First-principles data

The reaction Hf(OH)3* + F* → Hf vacancy + HfF(OH)3(g) at a top Hf atom (originally bonded to 6 F) on HfF4(100) (1.52 nm² cell) was studied in rev-vdW-DF2//r2SCAN+rVV10 (remark: not checked against measurements), where its E_des(etch product) equals 3.50 eV.

Within r2SCAN+rVV10, the reaction Cu* + Cl* → Cu vacancy + CuCl(g) at a top Cu atom (originally bonded to 3 Cl) on CuCl(110) (1.60 nm² cell) (remark: not checked against measurements; the whole slab distorted, so it may not be the real surface) is found to have an E_des(etch product) of 3.05 eV.

The reaction Al(OH)2* + F* → Al vacancy + AlF(OH)2(g) at a top Al atom (originally bonded to 5 F) on fivefold-coordinated site on the α-AlF3 (01-12) surface (1.92 nm² cell) was studied in HSE06-D3(BJ)//r2SCAN+rVV10 (remark: not checked against measurements), where its E_des(etch product) equals 5.88 eV.

Within rev-vdW-DF2//r2SCAN+rVV10, the reaction La(PEt3)* + 3 Cl* → La vacancy + LaCl3(PEt3)(g) at a top La atom (originally bonded to 8 Cl) on LaCl3 surface with (10-10) orientation (1.96 nm² cell) (remark: not checked against measurements) is found to have an E_des(etch product) of 4.47 eV.

Within rev-vdW-DF2//r2SCAN+rVV10, the reaction Ga(NH3)2* + 3 F* → GaF3(NH3)2(g) at the added Ga atom (originally bonded to 6 F) on GaF3(01-12) with one added GaF3 unit (2.01 nm² cell) (remark: not checked against measurements; a state may be metastable) is found to have an E_des(etch product) of 3.16 eV.

Within RPBE//r2SCAN+rVV10, the reaction ZnCl2* → Zn vacancy + ZnCl2(g) at a top Zn atom (originally bonded to 5 F) on ZnF2 surface with (101) orientation (1.32 nm² cell) (remark: not checked against measurements; a state may be metastable) is found to have an E_des(etch product) of 1.20 eV.

The reaction Sn(NMe3)2* + 4 F* → Sn vacancy + SnF4(NMe3)2(g) at a top Sn atom (originally bonded to 6 F) on SnF4 surface with (001) orientation (1.65 nm² cell) was studied in rev-vdW-DF2//r2SCAN+rVV10 (remark: not checked against measurements; a state may be metastable), where its E_des(etch product) equals 2.36 eV.

The reaction Al(en)* + 3 F* → Al vacancy + AlF3(en)(g) (en = ethylenediamine) at a top Al atom (originally bonded to 3 F and 3 O) on α-Al2O3(0001) slab with a fluorinated surface holding 10.2 F per nm² (in a rebuilt form of the surface, 1.37 nm² cell) was studied in ωB97M-V//r2SCAN+rVV10 (remark: not checked against measurements; a state may be metastable; the surface has many rebuilt forms, and lower ones may exist), where its E_des(etch product) equals 5.92 eV.

The reaction CaCl2(NH3)* + 2 H* (on O) → Ca vacancy holding 2 H + CaCl2(NH3)(g) at a top Ca atom (originally bonded to 5 O) on CaO (100) surface, no adsorbates (1.37 nm² cell) was studied in HSE06-D3(BJ)//r2SCAN+rVV10 (remark: not checked against measurements; a state may be metastable), where its E_des(etch product) equals 4.05 eV.